Simulation summary

We ran PET-OMat-S (machine-learned potential) on Zr4RuSi4 (space group C2/m) and found that its V/N is 17.3 Å³/atom.